First-principles data

1. wurtzite GaN (P63mc), Ca on Ga's site next to P on N's site, net spin 1 μB at charge +2 and 0 μB at charge +1, in a metastable form at charge +2: r²SCAN + one-dimensional multiphonon theory with HSE06 coupling (remark: it has rearranged away from the named sites; one charge is never the lowest (negative U); one charge would lose its carrier to a band; such values missed their lab check badly, and real capture can be far faster) direct multiphonon-emission cross section for valence-band hole capture at 300 K, q = +1 1.6e-24 cm²
2. tetragonal STO (I4/mcm), Co replacing Ti (CoTi), net spin 3 μB at charge 0 and 4 μB at charge -1, in a metastable form at charge 0: r²SCAN + one-dimensional multiphonon theory with HSE06 coupling (remark: a lower electronic state was found; the spin is unsure; depends on the cell's size; may include a distortion of the host itself; such values missed their lab check badly, and real capture can be far faster) electron-capture cross section of the 0 charge state at 300 K, direct multiphonon process 9.5e-18 cm²